Q: What does DFT-r2SCAN give for SnSi6CGe6 in P1?
A: The DOS within ~0.4 eV of E_F is 0.067 states/eV per atom.

Task: estimate the SOGGA11 result for HfNb2TiO8 in Pm.
Answer: DOS within ~0.4 eV of E_F 0.240 states/eV per atom

Q: What does DFT-r2SCAN give for AgCu4Al3 in Pmma?
A: The a-axis lattice constant is 8.487 Å, the b is 5.755 Å and the cell parameter along the c axis is 4.346 Å.

Task: estimate the DFT-r2SCAN result for neutral Sc_Zr in ScZrRuAg in P4mm (supercell size: 32 atoms).
Answer: mean outward relaxation of the nearest neighbours around the defect -0.009 Å and maximum displacement of a host atom from its unrelaxed position 0.044 Å

Q: What does r²SCAN+SOC give for ZrNi8Zn3 in P3m1?
A: The DOS within ~0.4 eV of E_F is 0.955 states/eV per atom.

Task: estimate the DFT-r2SCAN result for Sr3Au9Ag2 in C2/m.
Answer: DOS within ~0.4 eV of E_F 0.263 states/eV per atom

Q: What does rVV10 give for NiCuTe in P4/nmm?
A: The DOS within ~0.2 eV of E_F is 0.494 states/eV per atom.

Task: estimate the DFT-r2SCAN result for neutral V_Pd (14-fold site) in Sc2Pd3Sn2 in R3m (28-atom simulation cell, with respect to the elemental phases).
Answer: energy of formation 0.86 eV

Task: estimate the DFT-HSE06 result for a nanosheet of TaMoS2Te2 (remark: doubtful).
Answer: work function 5.02 eV

Task: estimate the DFT-r2SCAN result for the (111) surface of Mn2Rh6B in Fm-3m (17.9 Å film).
Answer: DOS within ~0.2 eV of E_F 0.850 states/eV per atom, electron spin polarization in an energy window around E_F 23.14 % and maximum site-projected spin moment 4.389 μB

Q: What does DFT-r2SCAN give for In_Pt in L10 FePt in P4/mmm (sublattice concentration 1/16) (remark: doubtful)?
A: The net spin magnetisation per cell is 55.88 μB.

Task: estimate the DFT-r2SCAN result for TaNi6In in P4/mmm.
Answer: a-axis lattice constant 3.661 Å and cell parameter along the c axis 7.318 Å

Q: What does r²SCAN+D3(BJ) give for Bi_Mo in 3R-MoS2 (sublattice concentration 1/12)?
A: The net spin magnetisation per cell is 1 μB and the maximum site-projected spin moment is 0.220 μB.

Q: What does DFT-HSE06 give for CdZnHg2Se3Te in Cm?
A: The ΔH_f is -0.51 eV/atom.

Q: What does HISS give for a neutral Ni vacancy (site 1 of 2) in CuNi2GeO6 in R3 (40-atom cell) (remark: doubtful: the cells may be in different spin or electronic states, so their differences needn't come from the stated change)?
A: The net spin magnetisation per cell is 10 μB.

Q: What does DFT-r2SCAN give for Ge_O (site 3 of 3) in CaV2O6 in C2/m (sublattice concentration 1/18)?
A: The net spin magnetisation per cell is 4 μB.

Q: What does rVV10 give for a nanosheet of Sn2Pt2SSe7 in Cm (1L nanosheet)?
A: The ΔH_f is -0.25 eV/atom.

Task: estimate the DFT-r2SCAN result for CsLaPbF6 in P321.
Answer: ΔH_f -3.51 eV/atom

Task: estimate the DFT-HSE06 result for MgLa2HfO6 (11-20) in R-3 (d_slab = 11.4 Å).
Answer: computed energy gap 5.17 eV

Task: estimate the DFT (LDA) result for Ti3MoC3N (11-20) in R3m (d_slab = 6.0 Å).
Answer: DOS within ~0.2 eV of E_F 0.526 states/eV per atom

Task: estimate the DFT-r2SCAN result for Cd_Al (2-fold site) in RhAl5 in I4/mcm (sublattice concentration 1/20).
Answer: DOS within ~0.4 eV of E_F 0.328 states/eV per atom

Task: estimate the DFT-PBEsol result for Hf2NbGe (110) in P4/mmm (d_slab = 9.8 Å).
Answer: E_surf 1.86 J m⁻²

Q: What does DFT-r2SCAN give for La2Cu6P3 (10-10) in P-62m (d_slab = 6.2 Å)?
A: The E_surf is 1.03 J m⁻².

Q: What does HSEsol give for Nb_Si in fluorite-type CoSi2 (sublattice concentration 1/16)?
A: The DOS within ~0.4 eV of E_F is 0.293 states/eV per atom.